Computed values

Task: estimate the binary-encounter-Bethe (BEB) theory on G0W0 levels//ωB97X-D3(BJ) result for gaseous C(OH)2 (name: dihydroxocarbon) (remark: not checked against measurements).
Answer: electron-impact total ionization cross section (TICS) at 10 eV 0.0133 Å², electron-impact total ionization cross section (TICS) at 12 eV 0.228 Å², electron-impact total ionization cross section (TICS) at 15 eV 0.617 Å², electron-impact total ionization cross section (TICS) at 20 eV 1.59 Å², electron-impact total ionization cross section (TICS) at 30 eV 3.32 Å² and electron-impact total ionization cross section (TICS) at 50 eV 5.04 Å²